DFT results

According to r²SCAN, Sc2Ta2C3N [I4/mmm] has a heat of formation of -1.11 eV per atom.

At the HSE level, AcSiBO5 [Pc] (no spin) shows a heat of formation of -3.06 eV per atom.